First-principles data

With rVV10, we obtain for a sheet of Pt3Se4Te2 (Cm) (1 layer) (remark: doubtful) an ionization energy of 5.10 eV.
Calculations on Sc3RhGaAl2Sn2 (Amm2) with r2SCAN yield a mean atomic volume of 19.4 Å³/atom.
Calculations on a freestanding sheet of 3R-indium monoselenide (1-layer) with HSE06+D3 yield an ionization energy of 6.46 eV.
Calculations on HgAl4Sb4Te (Cm) with r2SCAN yield a mean atomic volume of 30.6 Å³/atom.